Computed values

With transition-state theory on optB88-vdW//r²SCAN+rVV10, we obtain for the reaction O-H* + GaMe3 → O-GaMe2* + CH4 (GaMe3 = trimethylgallium) at a full inhibitor layer of (dimethylamino)trimethylsilane (bound by SiMe3(NMe2) + H* → SiC3H9* + C2H7N; 2.8 per nm²) on amorphous SiO2 surface with an OH density of 4.1 nm⁻² (surface cell area 1.45 nm², p = 10 Pa) (remark: not checked against measurements; one patch of a glass that a learned potential made; the slab has a lower form; with estimated vibrations) a log10 of the net rate per site in s⁻¹, ignoring competing reactions (150 °C) of -14.7, a log10 of the net rate per site in s⁻¹, ignoring competing reactions (250 °C) of -12.5 and a log10 of the net rate per site in s⁻¹, ignoring competing reactions (350 °C) of -10.9.
Calculations on the reaction HfCl4 → HfCl3* + Cl* at a full inhibitor layer of phenylphosphonic acid (bound by PhPO3H2 → PC6H6O3* + ½ H2; 4.7 per nm²), less one molecule per cell, on bare Cu(111) (1.48 nm² cell) with optB88-vdW//r²SCAN+rVV10 (remark: not checked against measurements; the inhibitors move aside, over an unknown barrier) yield a reaction energy (from the separated reactants to the adsorbed products) of -1.97 eV.
Calculations on the reaction MoCl5 → MoCl4* + Cl* at a full inhibitor layer of aniline (bound by aniline + OH* → C6H6N* + H2O; 4.9 per nm²), less one molecule per cell, on wurtzite ZnO(0001) surface hydroxylated with 5.6 OH/nm² at bridging sites (surface cell area 1.44 nm², p = 10 Pa) with transition-state theory on HSE06-D3(BJ)//r²SCAN+rVV10 (remark: not checked against measurements; from a constrained structure, not a true saddle; its electronic state is in doubt; the adsorbed precursor is ionized, so this holds only at about one per cell; the inhibitors move aside, over an unknown barrier; the polar slab has an unscreened field; the top may be a constrained point on the way into the layer; the top of the way in, as none of the reaction's own was located; with estimated vibrations) yield a Arrhenius activation energy of the reaction from the adsorbed state (400 °C) of 0.03 eV, a log10 of the rate constant of the reaction from the adsorbed state in s⁻¹ (400 °C) of 11.9 and a log10 of the forward rate per site in s⁻¹, ignoring the reverse reaction (400 °C) of 4.1.
With r²SCAN+rVV10, we obtain for the reaction [C3H7O]* + Hf(NMe2)4 → NMe2* + [C3H7O]Hf(NMe2)3 (Hf(NMe2)4 = tetrakis(dimethylamido)hafnium) at a full inhibitor layer of isopropanol (bound by iPrOH + OH* → C3H7O* + H2O; 5.0 per nm²) on amorphous HfO2 surface with an OH density of 6.7 nm⁻² (1.19 nm² supercell) (remark: not checked against measurements; from a constrained structure, not a true saddle; one patch of a glass that a learned potential made; the top may be a constrained point on the way into the layer) a transition-state energy (relative to the separated reactants) of 1.70 eV.